First-principles data

| compound | symmetry | functional | remark | net spin moment [μB/atom] |
|---|---|---|---|---|
| Cu2 In1 Se3 | Cc, No. 9 | r2SCAN+rVV10 | - | 0.00 |
| Gd7 Nb8 O32 Y1 | C2, No. 5 | r2SCAN | the magnetic order is undecided | 0.15 |
| Se4 Ta2 Ti1 | C2/m, No. 12 | PBEsol | the magnetic order is undecided | 0.00 |
| double perovskite strontium magnesium tungstate | I4/m, No. 87 | HSE06 | - | 0.00 |
| Na1 Te6 Zr3 | P-31m, No. 162 | rev-vdW-DF2 | - | 0.00 |
| Ga1 Ge2 Li5 O8 | Pc, No. 7 | r2SCAN | - | 0.00 |
| Nb1 Se5 Ti1 | P-1, No. 2 | r2SCAN+rVV10 | - | 0.00 |
| Zr2GeN | P63/mmc | PBEsol | - | 0.00 |
| Cu2SnSeS2 | Cc | HSE06 | - | 0.00 |
| B16 Mn1 P16 Si31 | C2, No. 5 | r2SCAN | the magnetic order is undecided | 0.05 |
| La3 Pt1 Si3 | Imm2, No. 44 | r2SCAN | the magnetic order is undecided | 0.09 |
| Ir1 O4 Y1 | P21/c, No. 14 | r2SCAN | - | 0.00 |